* indium aluminum phosphide InAl2P3 (P3m1, #156): DFT-r2SCAN volume 22.1 Å³ per atom
* BaTiO3 (Amm2), -1.2% biaxial strain in the (001) plane: DFT-PBEsol longest distance from O to its first shell of neighbours 1.964 Å, strain normal to the (001) plane 0.659 %
* Zr3Si3N8 (R3, #146), under biaxial strain of +2.4% in the (0001) plane: DFT (LDA) theoretical band gap 2.34 eV
* platinum nickel silicide PtNiSi (F-43m, #216): DFT-PBE (remark: without LO-TO splitting) highest zone-center phonon 265 cm⁻¹